Formula; System; Functional; Remark; ¹⁷O NMR quadrupolar coupling parameter C_Q [MHz]; EFG asymmetry parameter η
amorphous InGaZnO4; "O atom (bonded to 2 In, 1 Ga and 1 Zn; 3.68 Å from the defect) at interstitial H (charge -1; as H on metal; nearest metals Zn at 1.7 Å, Ga at 1.9 Å, In at 3.0 Å, In at 3.3 Å and Zn at 3.4 Å)"; DFT-r2SCAN; "such values missed their lab check; a learned potential made the glass; usually not the lowest form at this charge"; 3.25; 0.84